| Formula | Symmetry | Case | Functional | Remark | Result |
|---|---|---|---|---|---|
| orthorhombic AlCoNiCu | Pmmm, #47 | - | MACE-MPA-0 (machine-learned potential) | - | mean atomic volume 11.6 A^3/atom |
| Pd5In | R32 | neutral In vacancy, 24-atom cell | rev-vdW-DF2 | - | average DOS within approximately ±0.4 eV of the Fermi level 1.391 states/eV per atom |
| delta-Pd2Al3 | - | - | optB88-vdW | - | average DOS within approximately ±0.4 eV of the Fermi level 0.245 states/eV per atom |
| Zn16CS15 | P3m1 | - | DFT-LDA | doubtful: the moment doesn't fit the electron count, so bands are partly filled on this k-mesh | maximum local spin moment 0.221 Bohr magnetons |
| orthorhombic BaIrS2 | Cmcm, #63 | - | HISS | - | average DOS within approximately ±0.4 eV of the Fermi level 0.326 states/eV per atom |
| tetragonal KCaAs (100) surface | P4/nmm, #129 | t_film = 7.6 Å | r2SCAN meta-GGA | - | electron affinity (EA) 2.46 eV |
| orthorhombic W2Pd3Pt3 | C222, #21 | - | LDA (VWN) | - | average DOS within approximately ±0.4 eV of the Fermi level 0.624 states/eV per atom |
| tetragonal nickel chromite | - | substitutional Fe impurity at the Ni site, 1 of 4 replaced | r2SCAN meta-GGA | - | average DOS within approximately ±0.4 eV of the Fermi level 0.203 states/eV per atom; spin polarization near the Fermi level -94.14 %; total magnetic moment per cell 34 Bohr magnetons; maximum local spin moment 3.664 Bohr magnetons |
| monoclinic RuCo2PtAl4 | C2/m, #12 | substitutional Zn impurity at the Co site, 1 of 8 replaced | r2SCAN meta-GGA | doubtful | substitutional energy 0.80 eV |
| orthorhombic ZnCrAlS4 | Imma, #74 | neutral Al antisite on the Zn site, 28 atoms per supercell | HISS | - | calculated largest gap near E_F 2.176 eV; calculated highest occupied to lowest unoccupied eigenvalue gap 0.000 eV; total magnetic moment per cell 13 Bohr magnetons; maximum local spin moment 3.188 Bohr magnetons |
| WPt2Ni | - | (100) film, thickness ≈ 10 Å, indexed as {110} in the underlying tetragonal cell, Co substituted for the outermost Ni | DFT (PBEsol) | - | calculated energy band gap 0.00 eV |
| orthorhombic In5AlP6 | Pmm2, #25 | neutral Al antisite on the In site (site 3 of 3), 24-atom supercell, referenced to the pure elements | r2SCAN+D4 | doubtful: it includes the strain energy of another functional's geometry | formation energy -0.56 eV |
| tetragonal MgSc2Co | P4/mmm, #123 | - | PET-OMat-S (machine-learned potential) | - | formation energy from the elements -0.23 eV/atom |
| AgZn7Ga4 | P-3m1 | Mg substituting for Ag, 1 in 4 | HSE06 hybrid DFT | - | average DOS within approximately ±0.4 eV of the Fermi level 0.246 states/eV per atom |
| monoclinic MgAl2GeO6 (110) surface | C2/c, #15 | t_film = 12.5 Å | HISS | - | IP 8.19 eV |
| K3Au3As2 | R-3m | neutral K vacancy (18-fold site), 32-atom cell, from the pure elements | r2SCAN+D3(BJ) | doubtful: it includes the strain energy of another functional's geometry | formation energy 2.34 eV |
| InGaP2 | Cm | (010) surface, 4.0 Å film | HSE06 hybrid DFT | - | γ_surf 0.57 J/m² |
| Ti3ZnN | Cmcm | C substituting for N, 1 in 6 | DFT-LDA | doubtful: it includes the strain energy of another functional's geometry | substitutional energy 3.11 eV |
| tetragonal LaAg2Al2 | P4/nmm, #129 | - | r2SCAN meta-GGA | - | cell parameter a 4.447 angstrom; c 10.80 angstrom |
| cubic MgLaAgIn (110) surface | F-43m, #216 | t_film = 10.3 Å | r2SCAN meta-GGA | - | mean nearest-neighbor separation 3.033 angstrom; geometric slab thickness excluding atomic radii 8.434 angstrom; shortest interatomic distance d_min 2.985 angstrom |
| tetragonal La5InSe4 (100) surface | I4/m, #87 | t_film = 9.7 Å | BEEF-vdW | doubtful: it includes the strain energy of another functional's geometry | γ_surf 0.78 J/m² |
| orthorhombic MgCd2SSe2 (100) surface | Cmc2_1, #36 | t_film = 18.9 Å | DFT (PBEsol) | - | IP 6.16 eV |
| hexagonal ScIrSn | P-62m, #189 | - | BEEF-vdW | - | calculated energy band gap 0.00 eV |
| Ir6Zn3AlGa2 | Cmmm | - | SevenNet-0 (machine-learned potential) | - | B_0 228 GPa |